Computed values

Task: estimate the GFN1-xTB (tight binding) result for Al3P2As [C222, orthorhombic].
Answer: V/N 21.4 Å³ per atom

Q: What does MACE-MPA-0 (machine-learned potential) give for AlRu4Ti5 [P4/mmm, tetragonal]?
A: The lowest ω_opt(Γ) (< 0 if imaginary) is 65.48 cm-1.